Simulation summary

OH-terminated α-cristobalite SiO2(101) with 4.9 single Si-OH groups per nm², band of the Si-O stretch of OH bonded to Si (mixed with the bend of OH bonded to Si; motion of the slab's own bonds; 7 modes per cell) at the reacting site before the step O-H* + Si(nPr)(OMe)3 → O-Si(OMe)3* + C3H8, computational cell 1.6 nm² in area by PBEsol (remark: not checked against measurements; rough, from few k-points) → integrated IR absorption intensity per cell, summed over both in-plane polarisations 900 km/mol